We ran PET-OMat-S (machine-learned potential) on Cl substituting for Se (site 2 of 2) in Pb8S3Se4Te (space group P4/mmm) (1 in 8) and found that its energy of substitution is -0.43 eV. We ran HSE06 on chromium at the tungsten position (CrW) in Al3Co3WTi (space group P-4m2, No. 115) (1 of 4 replaced) (remark: doubtful: it includes the strain energy of another functional's geometry) and found that its energy of substitution is 0.05 eV. When tungsten at the niobium position (WNb) in Ir2Nb2Mg (space group P4/mbm, No. 127) (1 of 12 replaced) is calculated with PBEsol, the energy of substitution is 0.84 eV. We ran SCAN+rVV10 on platinum at the indium position (PtIn) in zinc blende indium arsenide (1 of 16 replaced) (remark: doubtful: it includes the strain energy of another functional's geometry) and found that its energy of substitution is 1.43 eV. When In substituting for Ga (8-fold site) in MgNi4Ga3 (space group R-3m) (1 in 12) is calculated with r2SCAN, the energy of substitution is 0.84 eV. When germanium at the aluminum position (GeAl) (next to 12 Sc) in Al3Sc5 (space group C2/m, No. 12) (1 of 12 replaced) is calculated with r²SCAN+SOC (remark: doubtful: it includes the strain energy of another functional's geometry), the energy of substitution is -0.69 eV. We ran r2SCAN on silver at the zinc position (AgZn) in SnZnRhRu (space group F-43m, No. 216) (1 of 8 replaced) and found that its energy of substitution is 1.42 eV. We ran vdW-DF2 on indium at the silver position (InAg) in Al2Ag3Sr (space group P6/mmm, No. 191) (1 of 18 replaced) and found that its energy of substitution is 0.36 eV. When Pb substituting for In in Cu2InAlS2Se2 (space group P1) (1 in 4) is calculated with PBEsol, the energy of substitution is 1.17 eV. We ran PBEsol on Co substituting for Cu in Cu2ZnGeTe4 (space group I-42m) (1 in 8) (remark: doubtful) and found that its energy of substitution is 0.82 eV. We ran HSE06 on boron at the carbon position (BC) in Hf2CN (space group R3m, No. 160) (1 of 7 replaced) and found that its energy of substitution is 1.46 eV. When P substituting for As (next to 4 In) in In7GaAs8 (space group I-4m2) (1 in 16) is calculated with HSE06 (remark: doubtful: it includes the strain energy of another functional's geometry), the energy of substitution is 0.07 eV.